Calculated properties

Q: What does r2SCAN give for interstitial hydrogen in amorphous InGaZnO4 (defect charge -1, H lying 2.40 Å from the closest O and bound to Zn at 1.68 and 1.79 Å and to In at 2.16 Å) (remark: a learned potential made the glass; this method's wavenumbers just missed their lab check)?
A: The highest harmonic wavenumber of H is 1464 1/cm and the net atomic charge of H from Bader analysis is -0.47 e.

Q: What does transition-state theory on HSE06-D3(BJ)//r2SCAN+rVV10 give for the reaction O-[C3H9Si]* + Zr(NMe2)4 → O-Zr(NMe2)3* + [C3H9Si]NMe2 (Zr(NMe2)4 = tetrakis(dimethylamido)zirconium) at a full inhibitor layer of (dimethylamino)trimethylsilane (bound by SiMe3(NMe2) + H* → SiC3H9* + C2H7N; 2.8 per nm²), less one molecule per cell, on amorphous SiO2 with 4.1 OH per nm² (1.45 nm² cell, gas at 10 Pa) (remark: not checked against measurements; one patch of a glass that a learned potential made; the slab has a lower form; with estimated vibrations)?
A: The log10 of the net rate per site in s⁻¹ at 150 °C, ignoring competing reactions is -25.6, the log10 of the net rate per site in s⁻¹ at 250 °C, ignoring competing reactions is -21.7 and the log10 of the net rate per site in s⁻¹ at 350 °C, ignoring competing reactions is -19.1.